DFT (r2SCAN) gives monoclinic RbAu(SeO4)2 in No. 12 a hydrostatic pressure coefficient of the energy gap of 7.9 meV/GPa, a calculated slope of Eg versus the natural logarithm of volume of -0.16 eV, a calculated direct band gap deformation potential ∂Eg,dir/∂ln V of -0.20 eV and a bulk modulus under hydrostatic loading of 20.2 GPa. r2SCAN shifted to the HSE06 gap predicts that monoclinic Rb2PuAs2O6 in No. 12 has a n(0) of 1.80, a clamped-ion dielectric permittivity ε(∞) of 3.26, a n(589 nm) of 1.87, a long-wavelength birefringence of 0.165, a birefringence at 589 nm of 0.208 and an Abbe's number of 15. DFT (r2SCAN) predicts that cubic Cr3Ga in No. 225 has a Cr–Cr nearest-neighbor distance of 2.60 Å and a nearest-neighbour Cr–Ga distance of 2.60 Å. DFT (r2SCAN) gives Sc4AgAl12 in Im-3m a cell volume per atom of 18 Å³ per atom. r2SCAN+rVV10 predicts that monoclinic Ca6Ag2NS in No. 14 has an EFG tensor eigenvalue Vzz for S of -0.38 ×10²¹ V/m², a sulfur electric field gradient (EFG) asymmetry parameter of 0.33, a S NQCC (absolute value) of 0.646 MHz and a max. NQR freq. (S) of 0.329 MHz. DFT (r2SCAN) predicts that triclinic MnNi2Ir6 in No. 2 has a N(EF) with SOC of 0.89 per eV per atom and a cohesive energy Ec including the spin-orbit interaction of 5.72 eV atom⁻¹. DFT (r2SCAN) gives tetragonal Fe3Rh in No. 123 a mean Bader charge on iron atoms of 0.28 e and a mean Bader charge on rhodium atoms of -0.83 e. DFT (r2SCAN) predicts that Ca2AuAl in P21/m has a real part of the dielectric function at 633 nm of -8.9 and an imaginary permittivity ε″ at 633 nm of 8.6. DFT (r2SCAN) gives Er11In6Si4 in I4/mmm a density of states at the Fermi level of 0.44 per eV per atom. r2SCAN+rVV10 gives C15H12N2OS in P-1 an EFG tensor eigenvalue Vzz for O of -15.2 ×10²¹ V/m², an oxygen electric field gradient (EFG) asymmetry parameter of 0.13, an O NQCC (absolute value) of 9.40 MHz, a max. NQR freq. (O) of 2.81 MHz, an EFG tensor eigenvalue Vzz for S of 21.1 ×10²¹ V/m² and a sulfur electric field gradient (EFG) asymmetry parameter of 0.74. DFT (r2SCAN) gives orthorhombic Au14SbAs in No. 38 a N(EF) with SOC of 0.28 per eV per atom. DFT (r2SCAN) predicts that Sr2Pd4Ga3Sb in P-4m2 has a ρ × λ (worst axis) of 45.2 ×10⁻¹⁶ Ω m². r2SCAN+rVV10 gives monoclinic BiCdCl in No. 8 a cell volume per atom of 30 Å³ per atom. r2SCAN+U gives trigonal FeTiRuO6 in No. 163 an effective mass of electrons of 2.40 mₑ. DFT (r2SCAN) gives tetragonal HfFe4B2 in No. 136 a Hf 5d partial density of states at the Fermi level per eV per Hf atom of 0.49, a Fe 3d partial density of states at the Fermi level per eV per Fe atom of 0.55 and a B 2p partial density of states at the Fermi level per eV per B atom of 0.23. DFT (r2SCAN) predicts that ScNi2Sb in P63/mmc has a Sb 5p electron count per atom (filled states) of 3.8 and a band center ε_5p − EF of occupied Sb states of -4.38 eV.